r2SCAN meta-GGA gives Mg2La2Cu2Si3Ge (C2) a lowest Γ-point phonon frequency excluding acoustic modes (imaginary reported as negative) of 79.38 1/cm.
MACE-MPA-0 (machine-learned potential) gives InGaSSe (#160) (remark: doubtful: it relaxed to a cell whose proportions differ from the given one's by over 8%) a lowest Γ-point phonon frequency excluding acoustic modes (imaginary reported as negative) of 51.26 1/cm.
EAM (force field) predicts that AgPt (#187) has a lowest Γ-point phonon frequency excluding acoustic modes (imaginary reported as negative) of 70.58 1/cm.
PET-OMat-S (machine-learned potential) gives VNi2Ag (P4/mmm) a lowest Γ-point phonon frequency excluding acoustic modes (imaginary reported as negative) of 100.5 1/cm.
DFT (PBEsol) gives K3Na2Br5 (#12) (at the lattice parameters of Na2Tl3Br5) a lowest Γ-point phonon frequency excluding acoustic modes (imaginary reported as negative) of 40.91 1/cm, a mean high-frequency relative permittivity of 2.744 and a mean long-wavelength refractive index of 1.656.
PET-OMAD-S (machine-learned potential) gives Mo2VHf2 (#166) (+3.6% [11-20] uniaxial strain) a lowest Γ-point phonon frequency excluding acoustic modes (imaginary reported as negative) of 121.1 1/cm.
r2SCAN meta-GGA predicts that scheelite-type barium molybdate (-1.5% isotropic strain within the (001) plane) has a lowest Γ-point phonon frequency excluding acoustic modes (imaginary reported as negative) of 74.17 1/cm, a mean high-frequency relative permittivity of 3.401, a mean long-wavelength refractive index of 1.844 and an optical birefringence (extraordinary minus ordinary) of -0.006.
MACE-MPA-0 (machine-learned potential) gives Ti2Au3 (P4/nmm) a lowest Γ-point phonon frequency excluding acoustic modes (imaginary reported as negative) of 49.72 1/cm.
r2SCAN+D3(BJ) gives CIN (#160) (P = 4 GPa) a lowest Γ-point phonon frequency excluding acoustic modes (imaginary reported as negative) of 177.3 1/cm.
r2SCAN meta-GGA predicts that Cd2SrO3 (#71) (at the lattice parameters of SrZn2O3) has a lowest Γ-point phonon frequency excluding acoustic modes (imaginary reported as negative) of -210.5 1/cm, a mean high-frequency relative permittivity of 4.621 and a mean long-wavelength refractive index of 2.150.
DFT (PBEsol) gives AlNi2AgO4 (#121) (at the lattice parameters of AgZn2AlO4) a lowest Γ-point phonon frequency excluding acoustic modes (imaginary reported as negative) of 64.23 1/cm.
r2SCAN meta-GGA predicts that NiHfAs (#194) has a lowest Γ-point phonon frequency excluding acoustic modes (imaginary reported as negative) of 61.81 1/cm.
r2SCAN meta-GGA gives GaRu3NbTi (#38) (-1.5% [001] uniaxial strain) a lowest Γ-point phonon frequency excluding acoustic modes (imaginary reported as negative) of 130.2 1/cm.
r2SCAN meta-GGA predicts that GaBa (#166) (-3% [11-20] uniaxial strain) has a lowest Γ-point phonon frequency excluding acoustic modes (imaginary reported as negative) of 39.45 1/cm.
DFT-LDA gives Ag2RbF3 (#71) a lowest Γ-point phonon frequency excluding acoustic modes (imaginary reported as negative) of 19.28 1/cm.
MACE-MPA-0 (machine-learned potential) predicts that TaNbVW (F-43m) has a lowest Γ-point phonon frequency excluding acoustic modes (imaginary reported as negative) of 136.6 1/cm.
DFT (PBEsol) gives CaMg5Se6 (C2/m) a lowest Γ-point phonon frequency excluding acoustic modes (imaginary reported as negative) of 93.30 1/cm, a mean high-frequency relative permittivity of 6.599 and a mean long-wavelength refractive index of 2.569.
Stillinger-Weber (force field) gives ZnCd3S3Te (#160) a lowest Γ-point phonon frequency excluding acoustic modes (imaginary reported as negative) of 104.1 1/cm.
DFT (PBEsol) predicts that Cd4HgSe5 (#82) has a lowest Γ-point phonon frequency excluding acoustic modes (imaginary reported as negative) of 34.56 1/cm.
MACE-MPA-0 (machine-learned potential) predicts that Cs2TeN2 (#166) has a lowest Γ-point phonon frequency excluding acoustic modes (imaginary reported as negative) of 27.64 1/cm.
DFT (PBEsol) gives AlGaSc2N4 (#123) (P = 3 GPa) a lowest Γ-point phonon frequency excluding acoustic modes (imaginary reported as negative) of 125.1 1/cm.
SevenNet-0 (machine-learned potential) predicts that Li2Ga2SSe3 (C2) has a lowest Γ-point phonon frequency excluding acoustic modes (imaginary reported as negative) of 72.99 1/cm.
DFT (PBEsol) gives BaSO4 (barium sulfate) (#63) a lowest Γ-point phonon frequency excluding acoustic modes (imaginary reported as negative) of 31.56 1/cm, a mean high-frequency relative permittivity of 2.617 and a mean long-wavelength refractive index of 1.618. When BaSO4 (baryte, Pnma) is measured, the refractive index is 1.648 (at 589.3 nm).
r2SCAN meta-GGA predicts that AlGa4Sb2As3 (#160) has a lowest Γ-point phonon frequency excluding acoustic modes (imaginary reported as negative) of 40.35 1/cm, a mean κ_lat (T = 300 K) of 22.16 W m-1 K-1, a lattice contribution to the thermal conductivity normal to the c axis at room temperature of 25.02 W m-1 K-1, a κL along the c axis at room temperature of 16.43 W m-1 K-1 and a lattice thermal conductivity (κxx + κyy + κzz)/3 at room temperature with one isotope per element of 22.64 W m-1 K-1.